Simulation summary

[SevenNet-l3i5 (machine-learned potential)] cubic LaLi2 (Fd-3m, cubic) (remark: without LO-TO splitting): highest zone-center phonon frequency = 378 cm-1
[PBEsol] cubic AlZnAu (F-43m, cubic) (remark: without LO-TO splitting): highest zone-center phonon frequency = 235 cm-1
[PET-MAD-S 1.6 (machine-learned potential)] Ir2AgCuAl12 (P3m1) (remark: without LO-TO splitting): highest zone-center phonon frequency = 413 cm-1
[AM05] rhombohedral MgGeN2 (R3m, rhombohedral) (remark: without LO-TO splitting): highest zone-center phonon frequency = 807 cm-1